First-principles data

| crystal | symmetry | system | experiment | method | remark | formation energy [eV per atom] |
|---|---|---|---|---|---|---|
| Au5Sn | R32 | - | formation enthalpy -34.8 kJ/mol (ζ′, hcp) | PBE | - | -0.01 |
| cubic BiEu2Hg | Fm-3m | - | - | PBE | - | -0.73 |
| cubic Cd3NZn | Pm-3m | - | - | SCAN | - | 0.53 |
| VSe2 | - | sheet | - | PBE | - | -0.72 |
| LaLuNb2O8 | C2 | - | - | PBEsol | doubtful: it includes the strain energy of another functional's geometry | -3.17 |
| CdS | P63/mmc | - | CdS (α, wurtzite, P63mc): formation enthalpy -34.5 kcal/mol (298 K) | PBEsol | - | -0.49 |
| CoNi3Si8 | Cmmm | - | - | PET-OMat-S (machine-learned potential) | - | -0.40 |
| orthorhombic CdSe2Zn | Pmc2_1 | - | - | r²SCAN+D3(BJ) | doubtful: it includes the strain energy of another functional's geometry | -0.75 |
| Fe4MnNi2 | R-3m | - | - | PBE | - | 0.11 |
| trigonal Cd4SSe2Te | P3m1 | P3m1 ordering, 30% unlike pairs | - | PET-MAD-S 1.6 (machine-learned potential) | - | -0.71 |
| rhombohedral AsIn2P | R3m | - | - | PBE | - | -0.23 |
| orthorhombic Co2InSm2Sn3 | Cmcm | - | - | PBE | - | -0.43 |
| hexagonal Ir4PdSi | P-6m2 | - | - | PBE | - | 0.09 |
| CSiO4 | P-3m1 | - | - | PBE | - | -1.40 |
| Na2GeO3 | Cmc21 | - | - | revTPSS | doubtful: it includes the strain energy of another functional's geometry | -1.82 |
| orthorhombic MoSi2Zr | Pmm2 | - | - | PBEsol | - | -0.42 |